Crystal & Space group & Case & Theory & VBM depth below vacuum [eV] \\
\hline
CdMgSSe & Pm & (010) facet, film 18.7 angstroms in thickness & DFT-LDA & 6.1 \\
HgSe$_3$Zn$_2$ & Cc & (010) facet, film 18.5 angstroms in thickness & r2SCAN+rVV10 & 5.8 \\
GeTe & - & sheet & DFT-LDA & 4.8 \\
Ga$_2$Mg$_2$S$_5$ & P$\bar{3}$m1 & isolated sheet, 1-layer slab & rVV10 & 5.7 \\
AlAsGaN & Pmn2$_1$ & (100) facet, film 3.5 angstroms in thickness & r2SCAN meta-GGA & 5.7 \\
SnHg3Se4 & Pmn21 & (110) surface, 11.4 Å film & HISS+SOC & 5.2 \\
MoO$_4$Zn & P2$_1$/c & (010) facet, film 10.2 angstroms in thickness & HSE12 & 9.1 \\
O$_4$SiSr$_2$ & P2$_1$/m & (110) facet, film 7.7 angstroms in thickness & SCAN+rVV10 & 3.9 \\
CdO$_4$U & Cmmm & (010) facet, film 10.6 angstroms in thickness & HSEsol & 7.8 \\
hexagonal H$_3$O$_3$Y & P6$_3$/m & (0001) facet, film 5.2 angstroms in thickness & DFT (PBEsol) & 5.7 \\
AlSbTe$_3$ & P2$_1$/m & (010) facet, film 6.1 angstroms in thickness & DFT (PBEsol) & 5.3 \\
AsBiS$_3$ & Pnma & (010) facet, film 7.5 angstroms in thickness & HISS & 6.0 \\